Calculations on the (11-20) surface of NaScS2 (space group R-3m) (7.4 Å film) with r2SCAN+rVV10 yield a surface energy of 0.94 J/m².